DFT results

formula, case, method, remark, result
amorphous Si3N4 substrate covered with NH2 at 4.3 per nm² and NH at 4.3 per nm², "etch step (*N)3Si(NH2) + HF(g) + NH3(g) → (*N)3SiF + NH3(g) + NH3(g) (HF replacing NH2, with NH3 as the proton's relay), at the Si that starts bonded to N at 1.72, N at 1.75, N at 1.77 and N at 1.77 Å, whose 1.72 Å bond breaks, 1.16 nm² cell", r2SCAN+rVV10, "this method missed its lab check on barriers; its edge-sharing tetrahedra may be unusually reactive; one patch of a glass that a learned potential made; one site of one small amorphous model; the surface is metastable, as it has a lower form", transition state energy E_TS referenced to the free reactants -0.33 eV; backward barrier from the surface-bound products 1.40 eV
bare Ru(0001), "reaction HfCpCl3 → C5H4Cl3Hf* + H* (by C-H scission; HfCpCl3 = trichloro(cyclopentadienyl)hafnium) at a full inhibitor layer of bis(dimethylamino)dimethylsilane (bound by SiMe2(NMe2)2 → SiC6H17N2* + ½ H2; 1.9 per nm²), 1.57 nm² cell", r2SCAN+rVV10, "not checked against measurements; the inhibitors move aside, over an unknown barrier", "ΔE_TS (vs. separated reactants) 0.50 eV; E_TS − E_IS, with the adsorbed state as initial state (IS) 1.10 eV; E_TS(inhibited) − E_TS(uninhibited), each at its best site 3.02 eV; ΔE_rxn (separated reactants → adsorbed products) -0.84 eV"
a-HfO2 with a surface OH coverage of 6.7 per nm², "reaction O-H* + HfI4 → O-HfI3* + HI at a full inhibitor layer of acetylacetone (enol) (bound by Hacac + OH* → C5H7O2* + H2O; 3.3 per nm²), less one molecule per cell,, 1.19 nm² cell", optB88-vdW//r2SCAN+rVV10, not checked against measurements; an unconfirmed saddle; one patch of a glass that a learned potential made, "ΔE_TS (vs. separated reactants) -0.17 eV; E_TS − E_IS, with the adsorbed state as initial state (IS) 1.14 eV; E_TS(inhibited) − E_TS(uninhibited), each at its best site 1.81 eV"
a-SiO2 with a surface OH coverage of 4.1 per nm², "reaction [CHO2]* + MoO2Cl2 → Cl* + [CHO2]MoO2Cl at a full inhibitor layer of HCOOH (bound by HCOOH + OH* → CHO2* + H2O; 4.1 per nm²), 1.45 nm² cell", r2SCAN+rVV10, not checked against measurements; an unconfirmed saddle; one patch of a glass that a learned potential made; the slab has a lower form, "ΔE_TS (vs. separated reactants) 0.81 eV; E_TS − E_IS, with the adsorbed state as initial state (IS) 1.77 eV"
clean Mo(110) surface, "reaction MoCp2H2 → MoH(C5H5)2* + H* (MoCp2H2 = bis(cyclopentadienyl)dihydridomolybdenum) at a full inhibitor layer of butanethiol (bound by BuSH → C4H9S* + ½ H2; 5.9 per nm²), 1.54 nm² cell", optB88-vdW//r2SCAN+rVV10, "not checked against measurements; the inhibitors move aside, over an unknown barrier; the top may be a constrained point on the way into the layer", "ΔE_TS (vs. separated reactants) 3.38 eV; E_TS(inhibited) − E_TS(uninhibited), each at its best site 6.13 eV"
amorphous Al2O3 with 7.2 OH per nm², "reaction Mo(CO)6 → Mo(CO)5* + CO at a full inhibitor layer of bis(dimethylamino)dimethylsilane (bound by SiMe2(NMe2)2 + H* → SiC4H12N* + C2H7N; 1.8 per nm²), 1.11 nm² cell", ωB97M-V//r2SCAN+rVV10, not checked against measurements; one patch of a glass that a learned potential made; the slab has a lower form, "ΔE_TS (vs. separated reactants) 0.90 eV; E_TS − E_IS, with the adsorbed state as initial state (IS) 1.48 eV; ΔE_rxn (separated reactants → adsorbed products) 0.17 eV; reaction energy from the separated reactants to the separated products 0.43 eV"
clean W(110) surface, "reaction HfCp(NMe2)3 → C11H22HfN3* + H* (by C-H scission; HfCp(NMe2)3 = (cyclopentadienyl)tris(dimethylamido)hafnium) at a full inhibitor layer of butanoic acid (bound by nPrCOOH → C4H7O* + O* + ½ H2; 4.0 per nm²), 1.48 nm² cell", optB88-vdW//r2SCAN+rVV10, not checked against measurements, "ΔE_TS (vs. separated reactants) -0.24 eV; E_TS − E_IS, with the adsorbed state as initial state (IS) 1.09 eV; E_TS(inhibited) − E_TS(uninhibited), each at its best site 2.28 eV"
ZrO2 glass, "reaction Zr-O + NH3 → Zr-NH2 + H-O of one molecule with one Zr-O bond, at one 2.03 Å bond picked for a low transition state, with the attacked Zr bonded to 7 O, and the leaving O to 3 Zr at angles of 106° and 110° to the bond", r2SCAN+rVV10, "barely checked against measurements; a learned potential made the glass; other bonds change too; probably about 0.2 eV too low, to judge by coupled cluster on molecules; the search is unsure in glasses with a metal; the attacked bond doesn't fully break", ΔE‡ (relative to the separated gas molecule and glass) 0.21 eV
clean Cu(111) surface, "reaction Ru(tmm)(CO)3 → Ru(tmm)(CO)2* + CO* (Ru(tmm)(CO)3 = tricarbonyl(trimethylenemethane)ruthenium) at a full inhibitor layer of 1-octanethiol (bound by OctSH → C8H17S* + ½ H2; 6.1 per nm²), 1.48 nm² cell", r2SCAN+rVV10, "not checked against measurements; a surface atom is drawn up, over an unknown barrier; an inhibitor lifts off the surface, over an unknown barrier; from a constrained structure, not a true saddle; includes a rearrangement of the surface; the inhibitors move aside, over an unknown barrier", "ΔE_TS (vs. separated reactants) 5.36 eV; E_TS − E_IS, with the adsorbed state as initial state (IS) 5.67 eV; E_TS(inhibited) − E_TS(uninhibited), each at its best site 6.11 eV"